Simulation summary

According to HSE, a vacancy of Ge in diamond-cubic Ge [Fd-3m] (at the measured lattice, charge -1, spin 1/2, about Cs symmetry, nucleus: Ge with 3 Ge at 2.48 to 2.57 Å, 3.49 Å from the atom with the most spin, mean of 2 alike) (remark: probably depends on the cell's size; sensitive to the k-mesh; the isotropic part lacks core polarization) has an isotropic ⁷³Ge hyperfine constant of -19.1 MHz and a uniaxial part (A∥ − A_iso)/2 of the Ge-73 hyperfine tensor of -1.28 MHz.
According to r2SCAN on HSE06 geometries, the vacancy–vacancy complex (Va_{O}–Va_{O}) in α-quartz germanium dioxide [P3_121, #152] (charge +1, spin 1/2, about C1 symmetry, nucleus: Ge with 2 O at 1.78 Å and 1 Ge at 2.56 Å, with the most spin) (remark: this charge is never the stable one; the isotropic part lacks core polarization) has an isotropic ⁷³Ge hyperfine constant of -377 MHz and a uniaxial part (A∥ − A_iso)/2 of the Ge-73 hyperfine tensor of -21.1 MHz.
At the DD-PBE0 on HSE06 geometries level, B on Si's site next to Ge on Si's site in alpha-quartz SiO2 [P3221] (charge +1, spin 1, about C1 symmetry, nucleus: Ge with 4 O at 1.71 to 1.79 Å, part of the defect, 3.55 Å from the atom with the most spin) (remark: HSE06, which gave the structure, may spread the hole too far; the isotropic part lacks core polarization) shows an isotropic ⁷³Ge hyperfine constant of 2.52 MHz and a uniaxial part (A∥ − A_iso)/2 of the Ge-73 hyperfine tensor of -0.24 MHz.
According to HSE, the P–vacancy complex (P_{Ge}–Va_{Si}) in zinc-blende SiGe (an ordered alloy, charge -1, spin 1, about C3v symmetry, nucleus: Ge with 4 Si at 2.40 to 2.42 Å, 4.12 Å from the atom with the most spin, mean of 6 alike) (remark: the ground state is unsure; the isotropic part lacks core polarization) has an isotropic ⁷³Ge hyperfine constant of -4.96 MHz and a uniaxial part (A∥ − A_iso)/2 of the Ge-73 hyperfine tensor of -0.94 MHz.
According to r2SCAN on HSE06 geometries, the Ge–vacancy complex (Ge_{Al}–Va_{O}) in alpha-alumina (charge -2, spin 1/2, about C1 symmetry, nucleus: Ge with 2 O at 2.13 to 2.41 Å and 2 Al at 2.34 to 2.36 Å, part of the defect and with the most spin) (remark: the isotropic part lacks core polarization) has an isotropic ⁷³Ge hyperfine constant of -417 MHz and a uniaxial part (A∥ − A_iso)/2 of the Ge-73 hyperfine tensor of -27.6 MHz.
According to r2SCAN on HSE06 geometries, the Ge–H complex (Ge_{Si}–H_{i}) in diamond cubic silicon (charge 0, spin 1/2, about C3v symmetry, nucleus: Ge with 1 H at 1.71 Å and 3 Si at 2.36 Å, part of the defect and with the most spin) (remark: this charge is never the stable one; probably depends on the cell's size; the isotropic part lacks core polarization) has an isotropic ⁷³Ge hyperfine constant of -32.0 MHz and a uniaxial part (A∥ − A_iso)/2 of the Ge-73 hyperfine tensor of -10.3 MHz.